Calculated properties

amorphous HfO2 with a surface OH density of 6.7 nm⁻², band of the O-H stretch of OH bonded to Hf (one mode per cell) at the reacting site before the step O-H* + SiMe3(NMe2) → O-SiMe3* + HNMe2, A_cell = 1.2 nm² by rev-vdW-DF2 (remark: such values missed their lab check in r2SCAN+rVV10; one small patch, and a learned potential made the glass) => wave number (harmonic) 3721 1/cm
the reaction CoH(PF3)4* → Co(PF3)4* + H* on Co(0001) by harmonic transition-state theory on r²SCAN+rVV10//rev-vdW-DF2 (remark: the same calculation in rev-vdW-DF2 missed its lab check on barriers; it probably has a faster way to split) => log10 of the forward rate constant in s⁻¹ at 200 °C 11.2, log10 of the forward rate constant in s⁻¹ at 300 °C 11.5, log10 of the forward rate constant in s⁻¹ at 400 °C 11.8, log10 of the reverse rate constant in s⁻¹ at 300 °C, per site at unit coverages 3.1, log10 of the reactive uptake coefficient per gas-surface collision at T = 300 °C -0.2
an O vacancy near the interface of nitrided SiO2 on the polar faces of 4H-SiC, 5.4 Å into the amorphous SiO2 from interface 2, the C face, (000-1), of 4H-SiC against nitrided SiO2, at a site bonded to 2 Si by hybrid DFT (HSE06) (remark: one site in one model; the carrier is trapped on other atoms nearby; its rebonding leaves an atom further out short of a bond; not converged with the cell's size; this method missed its lab check) => effective Hubbard correlation energy U of the defect at charge +1 1.33 eV
reaction Ru(CH2CHCH2)2(cod)* → Ru(cyclo[CCH2CH2CHCHCH2CH2CH])(CH2CHCH2)2* + H* on Ru(0001) precovered with 7.5 CO per nm², 1.59 nm² cell, cod: 1,5-cyclooctadiene by harmonic transition-state theory on r²SCAN+rVV10//rev-vdW-DF2 (remark: the same calculation in rev-vdW-DF2 missed its lab check on clean surfaces' barriers; the barrier may be too high, as the path starts above the reactants' lowest state; any barrier to entering the layer is left out; may be too fast, as any rise to the separated fragments isn't counted) => decadic logarithm of the reactive sticking coefficient at 300 °C in the absence of blocking by the layer -0.1
a free-standing (100) film of 6 cation layers cut from polar orthorhombic (Pca21) ZrO2, polar axis c, with 2 NH3 taken up on each face per 26 Å² cell by r²SCAN+rVV10 (remark: not checked against measurements; the bare film is only metastable; sensitive to the arrangement of H) => change in ionization potential relative to the bare film (from the bulk VBM, averaged over both surfaces) -3.47 eV
CO adsorption on GaN(10-10) bearing Ga–NH2 and N–H terminations, one per top atom, intact molecule, surface coverage 1.01 nm^-2 by r²SCAN+rVV10 (remark: at best metastable, as a reacted form is lower in r2SCAN+rVV10) => Q_Bader(adsorbate), net -0.03 e, change in vacuum level on adsorption 0.05 eV
2H-stacked WS2 (P63/mmc) in which fluorine substitutes for 1% of the sulfur atoms (impurity density 3.7×10²⁰ cm⁻³), bulk van der Waals crystal, ordered neutral dopants, lattice fixed at undoped-host r2SCAN+rVV10 values, m (Cs) site, without spin-orbit coupling by LAK on r²SCAN+rVV10 geometries (remark: not checked against measurements; another form is close in energy, and other methods may prefer it; other states lie between the host-like edges) => calculated doping-induced band gap change between the host-like band edges -0.015 eV
wet-etch reaction in which aqueous F⁻ breaks the Si-Si bond of silicon modeled as a SiF3-SiH2SiH3 cluster, 3 additional explicit water molecules, 1 M etchant, associative mechanism by PBE0-D3(BJ)/SMD//B3LYP-D4 (remark: this method missed its lab check; the change with temperature is unreliable) => log10 of the Eyring rate constant per bond (s⁻¹) at 80 °C and 1 M etchant 2.1
the gas-phase dissociative electron attachment e⁻ + TiCl4(py) → TiCl4⁻ + pyridine, py: pyridine by ωB97M-V//ωB97X-D3(BJ) (remark: not checked against measurements) => thermochemical threshold E_th(0 K) -2.46 eV
H2 adsorbed on Si-terminated PtSi(011) (axes b < a < c) carrying 5.1 preadsorbed H per nm², lateral cell area: 1.58 nm² by rev-vdW-DF2 (remark: this method missed its lab check on clean surfaces) => adsorption energy ΔE_ads (exothermic negative) -0.06 eV
free-standing ZrO2 slab (parent phase: monoclinic P21/c, orientation: (-111), cation layers: 6), adsorbate-free, 2 Dy substituted for Zr and 1 O removed per 44 Å² cell, Dy one cation layer below the outermost by r²SCAN+rVV10 (remark: not checked against measurements; includes a move of the O vacancy to the surface) => mean Δ bond vector, doped vs undoped, in cation layer 1 from the dopant-side face 0.81 Å, mean Δ bond vector, doped vs undoped, in cation layer 2 from the dopant-side face 0.47 Å, mean Δ bond vector, doped vs undoped, in cation layer 3 from the dopant-side face 0.25 Å, mean Δ bond vector, doped vs undoped, in cation layer 4 from the dopant-side face 0.13 Å, mean Δ bond vector, doped vs undoped, in cation layer 5 from the dopant-side face 0.07 Å, mean Δ bond vector, doped vs undoped, in cation layer 6 from the dopant-side face 0.05 Å
rock salt AlN with In on 4.17% of the cation sites and Lu on 4.17% of the cation sites, stress-free, one quasi-random Al44In2Lu2N48 cell by r²SCAN+rVV10 (remark: the same calculation in HSE06 missed its lab check) => calculated band-gap energy (counting any defect levels) 4.5 eV
bare Al(111), ordered monolayer of the amine C12H27N (R-NH2 → RNH2*, R = dodecyl), 3.63 molecules per nm², 1 per cell by BEEF-vdW on rev-vdW-DF2 geometries (remark: this kind of calculation missed its lab check; such changes were mostly too negative; a thicker slab binds a little more weakly) => work function shift ΔΦ on coating -2.41 eV
a regular As-As bond near the interface of Al2O3 on As-terminated In0.5Ga0.5As(001), 1.2 Å into the In0.5Ga0.5As from interface 1, the upper As-terminated (001) face of In0.5Ga0.5As against Al2O3, total charge 0, reaction: among the atoms of As-As + NH3, a step that breaks As-Al, O-Al and N-H and forms As-H by HISS (remark: one path at one site in one model; a more direct path may be much lower; the products have a lower arrangement; not checked against measurements) => E_a,rev 1.10 eV
undercoordinated Ge atom (three bonds to Si, one dangling bond) near the boundary between SiO2 and the (001) surface of relaxed Si0.75Ge0.25, 0.5 Å into the Si0.75Ge0.25 from interface 2, total charge 0, reaction: Ge• + H2O → Ge-OH + H by RPBE (remark: one path at one site in one model; the released atom ends up bonded, not free; an end point may not be fully relaxed; the products have a lower arrangement; not checked against measurements) => E_FS relative to neutral DB + H2O(g) 1.53 eV
4H-carborundum (space group P6_3mc), Mg dopant on a Si site adjacent to a vanadium dopant on a Si site, 4H polytype, charge -1, on the Si site with 4 C at 1.88 to 1.89 Å and the Si site with 4 C at 1.89 to 1.90 Å, atom: C with 1 V at 1.82 Å, 2 Si at 1.86 Å and 1 Mg at 2.14 Å, 1.8 Å from the defect by HSE06 ΔSCF on r²SCAN geometries (remark: such values missed their lab check) => C 1s BE shift referenced to the same crystallographic site in the pristine host -0.87 eV, C 1s core-level shift with respect to the site-averaged pristine bulk value -0.90 eV